Within rSCAN, fcc copper is found to have a density of states N(E) averaged over approximately E$_{F}$ ± 0.2 eV of 0.282 states/eV per atom and a mean Fermi speed of 11.57 10⁵ m/s.
ordered Sn$_{0.5}$Ge$_{0.5}$ (R-3m) (+0.75% uniaxial strain along [11-20]) was studied in GGA-PBE, where its volume per atom equals 30.0 Å^3/atom.
TaNbAsP (Imm2) (+1.5% uniaxial strain along [100]) was studied in GGA-PBEsol, where its maximum first-shell bond length around phosphorus equals 2.555 Å and its mean ε$_{trans}$ equals -0.469 %.
Si$_{11}$Sn (Cm) was studied in GGA-PBEsol, where its ⟨d⟩ from the Sn site to its 4 NNs equals 2.527 Å.
Within GGA-PBE, La2Co3 (Cmce) (+2% biaxial strain in the (001) plane) is found to have a net magnetic moment μ of 0.37 μB/atom.
Within GFN1-xTB (tight binding), ordered Sn$_{0.2}$Si$_{0.8}$C (P3m1) is found to have a CBM effective mass of 0.59 m₀.
Al$_{2}$LaO$_{6}$Y (R32) (+0.5% biaxial strain in the (0001) plane) was studied in MACE-MPA-0 (machine-learned potential), where its strain-induced change in total energy equals 0.746 meV per atom and its mean in-plane stress σ$_{∥}$ (positive = tensile) equals 2.199 GPa.
Ga$_{2}$LaO$_{6}$Y (I-42m) was studied in GGA-PBEsol, where its hole effective mass (harmonic mean over directions) equals 0.862 m₀.
LaYSc2O6 (I-42m) (+1% biaxial strain in the (110) plane) was studied in GGA-PBEsol, where its perpendicular strain ε$_{⊥}$ along the (110) normal equals -0.813 %.
Co3Pt2Ni3 (Pm) was studied in EAM (force field) (remark: without LO-TO splitting), where its ω$_{max}$(Γ) equals 298 1/cm.
Ge$_{6}$SSe$_{2}$Te$_{3}$ (C2) (-1% biaxial strain in the (001) plane) was studied in MACE-MPA-0 (machine-learned potential), where its volume per atom equals 25.2 Å^3/atom.
Within LDA, CHfN$_{5}$Nb$_{5}$ (P3m1) (at 4 GPa) is found to have a density of states N(E) averaged over approximately E$_{F}$ ± 0.4 eV of 0.405 states/eV per atom.
Within LDA, rock-salt HfC (Fm-3m) (+2.25% shear strain between [001] and [110]) (remark: without LO-TO splitting) is found to have an ω$_{max}$(Γ) of 468 1/cm.
Within GGA-PBEsol, I$_{2}$O$_{5}$ (iodine pentoxide) (P2$_{1}$/c) (+1.5% biaxial strain in the (010) plane) is found to have a strain-induced change in total energy of 1.172 meV per atom and a mean in-plane stress σ$_{∥}$ (positive = tensile) of 0.774 GPa.
Within PET-OMAD-S (machine-learned potential), In8P7As (Fmm2) is found to have an E$_{form}$ of -0.20 eV/atom.
Within GGA-PBE, HfMo$_{2}$N$_{3}$ (C2/m) (+1.6% uniaxial strain along [010], other dimensions held) is found to have a density of states N(E) averaged over approximately E$_{F}$ ± 0.4 eV of 0.374 states/eV per atom, a strain-induced change in total energy of 3.533 meV per atom and a uniaxial stress σ (positive in tension) of 7.314 GPa.
A sheet of Sb4S3Se3 (+1% biaxial strain in its plane) was studied in GGA-PBEsol (remark: doubtful), where its ionization potential (IP) equals 5.53 eV.
Within HSE03, a freestanding sheet of B$_{2}$NP (+3% biaxial strain in its plane) is found to have a calculated E$_{g}$^dir of 2.762 eV.
Within PBE+D3(BJ), ZnSnAs2 (R3m) is found to have a density of 5.520 g/cm³, an average nearest-neighbor distance of 2.501 Å, an a of 4.150 Å, a cell length c of 20.21 Å and a ⟨d⟩ from the Zn site to its 3 NNs of 2.431 Å. As measured, ZnSnAs2 (chalcopyrite, I-42d) has a density of 5.53 g/cm³ (pycnometric).
HfSi$_{4}$TiZr$_{2}$ (Pm) (+3% biaxial strain in the (001) plane) was studied in PET-OMat-S (machine-learned potential), where its strain-induced change in total energy equals 23.32 meV per atom and its mean in-plane stress σ$_{∥}$ (positive = tensile) equals 7.167 GPa.
Within LDA, Cd$_{2}$Sb$_{2}$Te$_{5}$ (P-3m1) (+0.75% uniaxial strain along [11-20]) is found to have a strain-induced change in total energy of 0.172 meV per atom and a uniaxial stress σ (positive in tension) of 0.337 GPa.
Within GGA-PBE, ordered Sn$_{0.25}$Si$_{0.75}$ (P-4m2) is found to have an a of 4.061 Å, a cell length c of 5.790 Å, a density of 3.530 g/cm³, an average nearest-neighbor distance of 2.454 Å, a shortest Si nearest-neighbour distance of 2.411 Å and a maximum first-shell bond length around silicon of 2.581 Å.
zincblende copper(I) chloride (F-43m) was studied in r²SCAN, where its CBM effective mass equals 0.27 m₀. When it is measured, the electron mass is 0.415 m_e (γ).
Within PET-OMat-S+D3(BJ) (machine-learned potential), a freestanding sheet of SeTeV (+1% uniaxial strain along a shortest lattice vector) is found to have a strain-induced change in total energy of 0.536 meV per atom and a 2D uniaxial stress σ (positive in tension) of 0.509 N/m.
CuPt-ordered GaAlAs2 (R3m) was studied in GGA-PBE, where its volume per atom equals 23.6 Å^3/atom.
Al$_{6}$As$_{6}$GaSb (R3m) (-0.5% biaxial strain in the (0001) plane) was studied in GFN1-xTB (tight binding), where its strain-induced change in total energy equals 0.442 meV per atom and its mean in-plane stress σ$_{∥}$ (positive = tensile) equals -0.634 GPa.
Within MACE-MPA-0 (machine-learned potential), Hf2ZrVTe8 (P-3m1) (remark: doubtful: it includes the strain energy of another functional's geometry) is found to have an E$_{form}$ of -0.69 eV/atom.
HfGeO$_{4}$ (hafnium germanate) (Pmmm) was studied in GGA-PBE, where its E$_{form}$ equals -2.49 eV/atom.
WC-type molybdenum mononitride (P-6m2) (+1.5% biaxial strain in the (0001) plane) was studied in GGA-PBEsol, where its density of states N(E) averaged over approximately E$_{F}$ ± 0.2 eV equals 0.542 states/eV per atom, its mean Fermi speed equals 6.215 10⁵ m/s, its strain-induced change in total energy equals 8.966 meV per atom and its mean in-plane stress σ$_{∥}$ (positive = tensile) equals 9.554 GPa.
AlLaO$_{8}$Ta$_{2}$ (C2) (+2% biaxial strain in the (100) plane) was studied in HSE, where its calculated E$_{g}$^dir equals 5.004 eV.
Within GFN1-xTB (tight binding), NbSSe$_{3}$W (P3m1) (remark: doubtful: it relaxed to a cell whose proportions differ from the given one's by over 8%) is found to have a volume per atom of 17.8 Å^3/atom.
C$_{7}$Si$_{6}$V (R3m) was studied in GGA-PBE, where its volume per atom equals 10.7 Å^3/atom.